Computed values

- MoGeC2 (P3m1): r2SCAN (remark: doubtful: it includes the strain energy of another functional's geometry) formation energy per atom 0.46 eV per atom
- MgSnAs2 (R3m): SevenNet-l3i5 (machine-learned potential) formation energy per atom -0.28 eV per atom
- ZrSiN2O (Cc): MACE-MPA-0 (machine-learned potential) formation energy per atom -1.77 eV per atom
- HfZr4Nb2N7 (C2/m): PET-MAD-S 1.6 (machine-learned potential) formation energy per atom -1.73 eV per atom
- Zn2Al3 (C2/m): SevenNet-0 (machine-learned potential) formation energy per atom 0.02 eV per atom
- HfSSe (P3m1): r2SCAN (remark: doubtful: it includes the strain energy of another functional's geometry) formation energy per atom -1.68 eV per atom
- TaW2Ge2Si4 (Cm): PBEsol formation energy per atom -0.33 eV per atom
- SnGeS2Se2 (P21/m): PBE+D3(BJ) formation energy per atom -0.32 eV per atom
- PtSeTe (P3m1): PET-OMAD-S (machine-learned potential) formation energy per atom -0.39 eV per atom
- Ti3AlN4 (P3m1): PET-OMAD-S (machine-learned potential) formation energy per atom -1.48 eV per atom
- TaMoN2 (P-3m1): PBEsol (remark: doubtful: it includes the strain energy of another functional's geometry) formation energy per atom -0.91 eV per atom
- SrCaN (P2/m): AM05 (remark: doubtful: it includes the strain energy of another functional's geometry) formation energy per atom -0.84 eV per atom
- Mo2As2O (R-3m): PBE (remark: doubtful: it includes the strain energy of another functional's geometry) formation energy per atom -0.15 eV per atom
- ScCuSi (P-62m): PBEsol formation energy per atom -0.73 eV per atom
- EuGeN2 (P3m1): PBEsol formation energy per atom -0.45 eV per atom
- AlIn2GaO6 (R3): SevenNet-l3i5 (machine-learned potential) formation energy per atom -1.93 eV per atom